| Formula | Space group | System | Functional | Result |
|---|---|---|---|---|
| Ge2STe | Cm | +1% biaxial strain in the (001) plane, other dimensions held | DFT-HSE06 | calculated smallest direct gap 1.166 eV; energy relative to the unstrained structure 1.184 meV/atom; mean in-plane stress (negative in compression) 0.753 GPa |
| HgPbS₂ | P4̄m2 | under 1.5 GPa | DFT (LDA) | calculated smallest direct gap 0.749 eV |
| Na₃Ag₂AuF₆ | C2/m | - | DFT-HSE06 | calculated smallest direct gap 3.453 eV |
| KPbTlBr₆ | P312 | - | DFT-r2SCAN | calculated smallest direct gap 1.861 eV |